{"formula": "aluminum(III) oxide", "sg": "C2/m", "case": "diffusion of the Sc_Al-V_Al complex, θ-phase, q = -3", "xc": "r2SCAN", "migration barrier (along [0 1 0]) [eV]": 2.57, "top of the highest hop in which the guest moves [eV]": 1.82, "upper bound on the migration barrier (within the (1 0 0) plane) [eV]": 2.76, "upper bound on the migration barrier (in all three dimensions) [eV]": 3.22}
{"formula": "CaHf2Rh3 intermetallic", "sg": "P4/mmm", "case": "(001)-oriented surface, outermost layer a half layer of Ca, subsurface Rh", "xc": "r2SCAN", "outer atoms move out from slab middle (Ca) [Å]": -0.28}